DFT results

When Rh2CuF11 [Iba2, orthorhombic] is calculated with r²SCAN+U+rVV10, the volume per atom is 14 Å³ per atom.
We ran r2SCAN on In3Ir2Y3 [P-62m, hexagonal] and found that its volume per atom is 23 Å³ per atom.
We ran r²SCAN+U on Mn2MgF6 [P4_2/mnm, tetragonal] and found that its volume per atom is 12 Å³ per atom.
We ran r2SCAN on Ni2Mg2Sr [I4/mmm, tetragonal] and found that its volume per atom is 20 Å³ per atom.